DFT results

Compound & Symmetry & System & Theory & Mean distance to the nearest neighbour [Å] & Distance between the film's outermost nuclei [Å] & Shortest distance between two atoms [Å] \\
\hline
BeCd$_{4}$SSe$_{4}$ & R3m, #160 & (11-20) surface plane, 8.2 Å thick film & HSE06 & 2.447 & 7.002 & 2.159 \\